Computed values

crystal, system, theory, remark, s-projected atomic spin population (PAW sphere) [electrons], np↑ − np↓ within the atomic PAW sphere [electrons], d-orbital spin population in the atom's PAW sphere [electrons]
"InGaZnO4 (amorphous, low density, 4.75 g/cm³)", "In atom (neighbours O at 2.07, 2.09, 2.12, 2.17 and 2.28 Å; nearest metal Zn at 3.08 Å; 7.76 Å from the defect) at an O vacancy (charge +1; the missing O was bonded to 2 In, 1 Ga and 1 Zn; nearest metals Ga at 1.9 Å, Zn at 2.4 Å, In at 2.7 Å, In at 2.8 Å and Zn at 3.4 Å)", LAK on r2SCAN geometries, a learned potential made the glass; this form is never the stable one in HSE06, 0.002, 0.000, 0.000